With DFT-PBEsol, we obtain for polar orthorhombic (Pca21) ZrO2 with Al on 6.25% of the cation sites and compensating vacancies on 1.56% of the O sites ((001) film at -2% biaxial strain, one quasi-random Zr30Al2O63 cell, uniform polarization reversal through the tetragonal structure) (remark: not checked against measurements) a ferroelectric switching barrier of 46.5 meV per formula unit, a reaction energy of polarization switching, E_final − E_initial, without dopant rearrangement of 40.8 meV per formula unit and a P_s along c (ΔP/2) of 50.9 μC/cm2. Calculations on La-doped ferroelectric ZrO₂ (Pca21, 6.25% cation substitution, 1.56% of O sites vacant for charge compensation) with dopants filling adjacent (001) cation planes one after another (zero stress, Zr₃₀La₂O₆₃ supercell, homogeneous switching with the polar and spacer layers exchanging roles) with r²SCAN+rVV10 (remark: not checked against measurements) yield a ferroelectric switching barrier of 42.5 meV per formula unit, a reaction energy of polarization switching, E_final − E_initial, without dopant rearrangement of 13.4 meV per formula unit and a P_s along c (ΔP/2) of 49.9 μC/cm2. With r²SCAN+rVV10, we obtain for In- and Ta-codoped o-Hf₀.₅Zr₀.₅O₂ (Pca2₁), In at 3.12% and Ta at 3.12% of the cation sublattice (stress-free boundary conditions, one quasirandom Hf₁₅Zr₁₅InTaO₆₄ simulation cell, whole-cell polarization switching that swaps polar and spacer layers) (remark: not checked against measurements; another path to the same state is lower) a ferroelectric switching barrier of 87.1 meV per formula unit. Calculations on polar orthorhombic (Pca21) HfO2 with Zr on 50% of the cation sites, with the dopants filling adjacent cation planes in turn, normal to the polar phase's a axis (stress-free, Hf16Zr16O64 cell, uniform polarization reversal with the polar and spacer layers swapping roles) with r²SCAN+rVV10 (remark: not checked against measurements; another path to the same state is lower) yield a ferroelectric switching barrier of 99.3 meV per formula unit. Calculations on polar orthorhombic HfO₂ whose cation sites are 3.12% Gd and 3.12% Sc, with 1.56% of the O sites vacant to compensate (no applied stress, one quasirandom Hf₃₀GdScO₆₃ supercell, single-domain homogeneous reversal by way of the T phase (P4_2/nmc)) with r²SCAN+rVV10 (remark: not checked against measurements) yield a ferroelectric switching barrier of 66.7 meV per formula unit, a reaction energy of polarization switching, E_final − E_initial, without dopant rearrangement of 11.3 meV per formula unit and a P_s along c (ΔP/2) of 50.0 μC/cm2. With DFT-PBEsol, we obtain for polar orthorhombic (Pca21) ZrO2 with Ca on 3.12% of the cation sites and compensating vacancies on 1.56% of the O sites ((111) film at -1% biaxial strain, one quasi-random Zr31CaO63 cell, uniform polarization reversal with the polar and spacer layers swapping roles) (remark: not checked against measurements) a ferroelectric switching barrier of 41.9 meV per formula unit, a reaction energy of polarization switching, E_final − E_initial, without dopant rearrangement of 23.1 meV per formula unit and a P_s along c (ΔP/2) of 51.3 μC/cm2. With r²SCAN+rVV10, we obtain for Ga-substituted wurtzite Al₀.₇₅Sc₀.₂₅N (50% cation-site substitution) (zero stress, single Ga₂₄Sc₁₂Al₁₂N₄₈ SQS, homogeneous polarization switching via the nonpolar h-BN-like phase) (remark: not checked against measurements) a ferroelectric switching barrier of 235.5 meV per formula unit and a reaction energy of polarization switching, E_final − E_initial, without dopant rearrangement of 3.5 meV per formula unit. Calculations on polar orthorhombic (Pca21) Hf0.5Zr0.5O2 with Pb on 3.12% of the cation sites and compensating vacancies on 1.56% of the O sites (stress-free, one quasi-random Zr16Hf15PbO63 cell, lowest unconstrained path found for polarization reversal in 32 formula units) with r²SCAN+rVV10 (remark: not checked against measurements; the saddle is unconfirmed) yield a ferroelectric switching barrier of 48.0 meV per formula unit. With r²SCAN+rVV10, we obtain for polar o-HfO₂ with 6.25% of the cations replaced by Mg and 3.12% of the O sites left vacant as compensation (fully relaxed, one Hf₃₀Mg₂O₆₂ SQS, uniform shift-across (SA) switching path through Pbcm, O passing through the cation planes) (remark: not checked against measurements) a ferroelectric switching barrier of 168.2 meV per formula unit, a reaction energy of polarization switching, E_final − E_initial, without dopant rearrangement of 18.8 meV per formula unit and a P_s along c (ΔP/2) of 69.4 μC/cm2. Calculations on Pca2_1 Hf₀.₅Zr₀.₅O₂:Al with 6.25% Al on the cation sublattice and 1.56% compensating plus 3.12% uncompensated V_O on the O sublattice (stress-free, one Hf₁₅Zr₁₅Al₂O₆₁ SQS, most favourable unconstrained ferroelectric reversal path identified in a cell of 32 f.u.) with r²SCAN+rVV10 (remark: not checked against measurements; the saddle is unconfirmed; a path that begins at a vacancy wasn't tried) yield a ferroelectric switching barrier of 67.8 meV per formula unit. With DFT (LDA), we obtain for Ca/Ta co-substituted wurtzite AlN with cation-site fractions of 25% Ca and 12.5% Ta (zero stress, single Al₃₀Ca₁₂Ta₆N₄₈ SQS, homogeneous polarization switching via the nonpolar h-BN-like phase) (remark: not checked against measurements) a ferroelectric switching barrier of 111.9 meV per formula unit, a reaction energy of polarization switching, E_final − E_initial, without dopant rearrangement of 20.9 meV per formula unit and a P_s along c (ΔP/2) of 113.9 μC/cm2. Calculations on Y,F-codoped polar orthorhombic ZrO₂ (Pca2₁) with Y on 12.5% of cation sites and F on 6.25% of anion sites (no applied stress, one quasirandom Zr₂₈Y₄O₆₀F₄ supercell, single-domain homogeneous reversal by way of the T phase (P4_2/nmc)) with DFT-PBEsol (remark: not checked against measurements; the tetragonal structure is distorted) yield a ferroelectric switching barrier of 43.7 meV per formula unit, a reaction energy of polarization switching, E_final − E_initial, without dopant rearrangement of 17.2 meV per formula unit and a P_s along c (ΔP/2) of 47.7 μC/cm2. Calculations on O-doped wurtzite AlN with O on 6.25% of anion sites and charge-compensating vacancies on 2.08% of cation sites (Al₄₇N₄₅O₃ cell at zero stress, uniform ferroelectric switching through the h-BN-like structure) with DFT (r2SCAN) (remark: not checked against measurements) yield a ferroelectric switching barrier of 215.9 meV per formula unit and a reaction energy of polarization switching, E_final − E_initial, without dopant rearrangement of 0.0 meV per formula unit. With DFT (r2SCAN), we obtain for Cr-substituted wurtzite AlN (50% cation-site substitution) (zero stress, single Al₂₄Cr₂₄N₄₈ SQS, homogeneous polarization switching via the nonpolar h-BN-like phase) (remark: not checked against measurements; an electronic state is unsure; a structure has almost no gap, so the k-mesh may be too coarse) a ferroelectric switching barrier of 10.3 meV per formula unit and a reaction energy of polarization switching, E_final − E_initial, without dopant rearrangement of 0.0 meV per formula unit. With r²SCAN+rVV10, we obtain for La-substituted wurtzite Al₀.₆₇Sc₀.₃₃N (8.33% cation-site substitution) ((0001) film, -2% biaxial strain, Al₂₈Sc₁₆La₄N₄₈ SQS cell, homogeneous polarization switching via the h-BN-like structure) (remark: not checked against measurements) a ferroelectric switching barrier of 432.7 meV per formula unit, a reaction energy of polarization switching, E_final − E_initial, without dopant rearrangement of 12.1 meV per formula unit and a P_s along c (ΔP/2) of 116.1 μC/cm2. Calculations on La-substituted wurtzite Ga₀.₇₅Sc₀.₂₅N (4.17% cation-site substitution) (stress-free, one Ga₃₄Sc₁₂La₂N₄₈ SQS, most favourable unconstrained ferroelectric reversal path identified in a cell of 48 f.u.) with DFT (LDA) (remark: not checked against measurements) yield a ferroelectric switching barrier of 87.1 meV per formula unit. Calculations on polar o-Hf₀.₅Zr₀.₅O₂ with 6.25% of the cations replaced by Al and 1.56% of the O sites left vacant as compensation ((111) layer under equibiaxial strain of -1%, one Hf₁₅Zr₁₅Al₂O₆₃ special quasi-random cell, domain-wall-free switching through Pbcm with oxygen displaced across the cation layers) with DFT (LDA) (remark: not checked against measurements) yield a ferroelectric switching barrier of 130.0 meV per formula unit, a reaction energy of polarization switching, E_final − E_initial, without dopant rearrangement of 9.4 meV per formula unit and a P_s along c (ΔP/2) of 71.2 μC/cm2. Calculations on polar o-HfO₂ with 6.25% of the cations replaced by Al and 1.56% of the O sites left vacant as compensation ((001) film under -2% biaxial strain, one quasirandom Hf₃₀Al₂O₆₃ supercell, lowest of the unconstrained polarization-reversal paths found, 32 f.u. reversed) with DFT (r2SCAN) (remark: not checked against measurements; the path passes a structure below both polar states) yield a ferroelectric switching barrier of 37.0 meV per formula unit. Calculations on Lu-substituted wurtzite AlN (8.33% cation-site substitution) ((0001) film, +1% biaxial strain, Al₄₄Lu₄N₄₈ SQS cell, homogeneous polarization switching via the h-BN-like structure) with HSE06 on r²SCAN+rVV10 geometries (remark: not checked against measurements) yield a ferroelectric switching barrier of 330.7 meV per formula unit. Calculations on B-substituted wurtzite GaN (6.25% cation-site substitution) (stress-free, one Ga₄₅B₃N₄₈ SQS, most favourable unconstrained ferroelectric reversal path identified in a cell of 48 f.u.) with r²SCAN+rVV10 (remark: not checked against measurements) yield a ferroelectric switching barrier of 119.7 meV per formula unit. With r²SCAN+rVV10, we obtain for wurtzite Zn0.67Mg0.33O with Y on 8.33% of the cation sites and compensating vacancies on 4.17% of the cation sites (stress-free, one quasi-random Zn26Mg16Y4O48 cell, lowest unconstrained path found for polarization reversal in 48 formula units) (remark: not checked against measurements) a ferroelectric switching barrier of 39.8 meV per formula unit. Calculations on In- and Nb-codoped o-ZrO₂ (Pca2₁), In at 3.12% and Nb at 3.12% of the cation sublattice (no applied stress, one quasirandom Zr₃₀InNbO₆₄ supercell, single-domain homogeneous reversal by way of the T phase (P4_2/nmc)) with DFT (LDA) (remark: not checked against measurements) yield a ferroelectric switching barrier of 37.8 meV per formula unit, a reaction energy of polarization switching, E_final − E_initial, without dopant rearrangement of -0.6 meV per formula unit and a P_s along c (ΔP/2) of 56.4 μC/cm2. With DFT-PBEsol, we obtain for wurtzite AlN with B on 25% of the cation sites, with the dopants confined to every second basal plane (stress-free, Al36B12N48 cell, lowest unconstrained path found for polarization reversal in 48 formula units) (remark: not checked against measurements) a ferroelectric switching barrier of 79.6 meV per formula unit. Calculations on ZrO₂:Si (Pca2₁, Si on 3.12% of cation sites) (no applied stress, one quasirandom Zr₃₁SiO₆₄ supercell, single-domain homogeneous reversal by way of the T phase (P4_2/nmc)) with r²SCAN+rVV10 (remark: not checked against measurements; the path passes a structure below both polar states) yield a ferroelectric switching barrier of 8.8 meV per formula unit. With DFT (r2SCAN), we obtain for B-substituted wurtzite AlN (8.33% cation-site substitution) ((0001) film under +3% biaxial strain, one quasirandom Al₄₄B₄N₄₈ supercell, lowest of the unconstrained polarization-reversal paths found, 48 f.u. reversed) (remark: not checked against measurements) a ferroelectric switching barrier of 72.5 meV per formula unit. With DFT (r2SCAN), we obtain for Ca/Si co-substituted wurtzite GaN with cation-site fractions of 12.5% Ca and 12.5% Si (stress-free, one Ga₃₆Ca₆Si₆N₄₈ SQS, most favourable unconstrained ferroelectric reversal path identified in a cell of 48 f.u.) (remark: not checked against measurements) a ferroelectric switching barrier of 85.1 meV per formula unit. With r²SCAN+rVV10, we obtain for wurtzite-type Al₀.₇₅Sc₀.₂₅N containing Zr at 6.25% of cation sites and charge-balancing cation vacancies at 2.08% of cation sites (zero stress, single Al₃₂Sc₁₂Zr₃N₄₈ SQS, homogeneous polarization switching via the nonpolar h-BN-like phase) (remark: not checked against measurements) a ferroelectric switching barrier of 88.4 meV per formula unit, a reaction energy of polarization switching, E_final − E_initial, without dopant rearrangement of 9.7 meV per formula unit and a P_s along c (ΔP/2) of 101.5 μC/cm2. Calculations on wurtzite GaN with Gd on 8.33% of the cation sites ((0001) film at -1% biaxial strain, one quasi-random Ga44Gd4N48 cell, lowest unconstrained path found for polarization reversal in 48 formula units) with HSE06 on r²SCAN+rVV10 geometries (remark: not checked against measurements) yield a ferroelectric switching barrier of 93.1 meV per formula unit. With DFT-PBEsol, we obtain for polar o-HfO₂ with 6.25% of the cations replaced by Pb and 3.12% of the O sites left vacant as compensation (fully relaxed, one Hf₃₀Pb₂O₆₂ SQS, uniform shift-across (SA) switching path through Pbcm, O passing through the cation planes) (remark: not checked against measurements) a ferroelectric switching barrier of 142.7 meV per formula unit, a reaction energy of polarization switching, E_final − E_initial, without dopant rearrangement of 0.1 meV per formula unit and a P_s along c (ΔP/2) of 64.3 μC/cm2. Calculations on polar orthorhombic (Pca21) HfO2 with In on 6.25% of the cation sites and compensating vacancies on 1.56% of the O sites (stress-free, one quasi-random Hf30In2O63 cell, lowest unconstrained path found for polarization reversal in 32 formula units) with r²SCAN+rVV10 (remark: not checked against measurements) yield a ferroelectric switching barrier of 58.3 meV per formula unit. Calculations on ZrO₂:Ti (Pca2₁, Ti on 6.25% of cation sites) (stress-free, one Zr₃₀Ti₂O₆₄ SQS, most favourable unconstrained ferroelectric reversal path identified in a cell of 32 f.u.) with DFT (LDA) (remark: not checked against measurements; the saddle is unconfirmed) yield a ferroelectric switching barrier of 30.6 meV per formula unit. Calculations on polar orthorhombic (Pca21) HfO2 ((111) film at -3% biaxial strain, lowest unconstrained path found for polarization reversal in 32 formula units) with DFT-PBEsol (remark: not checked against measurements; the path passes a structure below both polar states) yield a ferroelectric switching barrier of 20.5 meV per formula unit.